Compound & Symmetry & System & Theory & Result & measured \\
\hline
ordered Zr0.5Hf0.5O2 & #166 & at the lattice parameters of ZrTiO4 & DFT (PBEsol) & second-order elastic constant C44 194.7 GPa; Poisson's ratio ν_H in the Hill approximation 0.335; polycrystalline longitudinal sound velocity 7.595 km/s; transverse acoustic velocity v_T in polycrystalline form 3.788 km/s; Debye temperature derived from elastic moduli 588.3 K & - \\
gamma-Sn3N4 & - & - & r2SCAN meta-GGA & theoretical lowest direct bandgap 0.937 eV & band gap = 1.55 eV (γ, spinel) \\